Crystal  Case  Functional  Remark  Rate coefficient for ionization by electron impact (Maxwell–Boltzmann distribution, k_BT_e = 2 eV) [m³/s]  Rate coefficient for ionization by electron impact (Maxwell–Boltzmann distribution, k_BT_e = 3 eV) [m³/s]  Rate coefficient for ionization by electron impact (Maxwell–Boltzmann distribution, k_BT_e = 5 eV) [m³/s]  Rate coefficient for ionization by electron impact (Maxwell–Boltzmann distribution, k_BT_e = 10 eV) [m³/s]
gaseous HfI(NMe2)  name: (dimethylamido)iodohafnium  binary-encounter-Bethe (BEB) theory on G0W0 levels//ωB97X-D3(BJ)  not checked against measurements  2.3e-15  1.1e-14  5e-14  1.9e-13